{"formula": "CoNi2KO6", "sg": "#12", "xc": "Boltzmann equation in r2SCAN+U", "r2SCAN+U BTE lattice thermal conductivity κ_lat at 300 K, averaged over x, y and z [W/(m·K)]": 35.64, "κC/(κP + κC) at T = 300 K (r2SCAN+U phonon BTE) [%]": 1}